Simulation summary

* Pd$_{3}$Pt$_{2}$Sb$_{2}$ (#12): DFT (r2SCAN) mean Bader charge (Pd) -0.17 e, mean Bader charge (Pt) -0.50 e, mean Bader charge (Sb) 0.76 e
* La2Mn3FeSi4 (P-4m2): DFT (r2SCAN) electrons per atom (filled shells, La 5d) 2.4, band centre from the Fermi level (filled shells, La 5d) -2.79 eV, electrons per atom (filled shells, La 4f) 0.2, band centre from the Fermi level (filled shells, La 4f) -1.98 eV, electrons per atom (filled shells, Mn 3d) 5.6, band centre from the Fermi level (filled shells, Mn 3d) -3.27 eV
* VZn$_{15}$ (#187): DFT (r2SCAN) elastic constant (C11) 135 GPa, elastic constant (C12) 73.2 GPa, elastic constant (C13) 69.4 GPa, elastic constant (C33) 166 GPa, elastic constant (C44) 35.8 GPa
* CuPt$_{4}$Se$_{8}$ (#216): DFT (r2SCAN) shear modulus 28.6 GPa, Young's modulus 75.1 GPa, Poisson ratio 0.31, density 8.58 g/cm³, hydrostatic bulk modulus 66.6 GPa, universal anisotropy index 0.33